Simulation summary

[RPA@r²SCAN] WPtAu [P4/nmm] (remark: doubtful: it includes the strain energy of another functional's geometry): formation enthalpy = -0.11 eV/atom
[DFT (LDA)] LiTiNO [P-6m2]: formation enthalpy = -2.19 eV/atom